Compound & Case & Theory & Remark & Electric quadrupole coupling constant C_Q of the O-17 nucleus [MHz] \\
\hline
a-InZnO (In:Zn = 1:3) & O atom (bonded to 1 In and 3 Zn; 2.49 Å from the defect) at interstitial H (charge -1; as H on metal; nearest metals Zn at 1.6 Å, Zn at 1.8 Å, In at 2.2 Å, Zn at 2.6 Å and Zn at 3.4 Å) & HSE06 on r²SCAN geometries & such values missed their lab check; a learned potential made the glass; usually not the lowest form at this charge; includes a lasting rearrangement of the glass & 2.95 \\